{"formula": "CsGeTeS2", "sg": "P1", "xc": "DFT (r2SCAN)", "V/N [Å^3/atom]": 36.1}